{"compound": "trigonal AsBi2ClY2", "space_group": "P3m1, no. 156", "method": "vdW-DF-cx", "remark": "doubtful: it includes the strain energy of another functional's geometry", "E_f [eV per atom]": -0.78}
{"compound": "hexagonal AuCd", "space_group": "P63/mmc, no. 194", "method": "LDA", "calculated band-gap energy [eV]": 0.00}
{"compound": "orthorhombic IrPtReV", "space_group": "Pmm2, no. 25", "method": "PET-MAD-S 1.6 (machine-learned potential)", "remark": "without LO-TO splitting", "highest Γ-point phonon frequency [cm⁻¹]": 239}
{"compound": "GeTe", "system": "sheet, -1% biaxial strain in its plane", "method": "GGA-PBEsol", "electron affinity (EA) [eV]": 3.49}
{"compound": "tetragonal Ge2Ni2Y", "space_group": "I4/mmm, no. 139", "method": "r²SCAN", "E_f [eV per atom]": -0.72}
{"compound": "monoclinic Ge4WZr", "space_group": "P2, no. 3", "system": "(001) plane strained biaxially by +0.5%", "method": "PET-MAD-S 1.6 (machine-learned potential)", "strain energy per atom [meV atom⁻¹]": 0.799, "mean in-plane stress σ∥ (positive = tensile) [GPa]": 1.541}
{"compound": "monoclinic CoFe2MnNi8", "space_group": "C2/m, no. 12", "system": "+1% uniaxial strain parallel to [100]", "method": "SevenNet-0 (machine-learned potential)", "atomic volume [Å³ per atom]": 11.2}
{"compound": "pyrite-type IrO2", "system": "(111) plane strained biaxially by -1%", "method": "GGA-PBEsol", "lattice parameter along the a axis [Å]": 4.843, "mass per unit volume [g/cm^3]": 13.12, "⟨dNN⟩ [Å]": 1.976, "min. Ir–1NN distance [Å]": 1.970, "longest Ir–X distance (X = first-shell neighbor) [Å]": 1.993, "out-of-plane strain ε⊥ for the (111) orientation [%]": 0.766, "expt.": "unstrained IrO2 (tetragonal, P42/mnm): density 11.7 g/cm³ (298 K)"}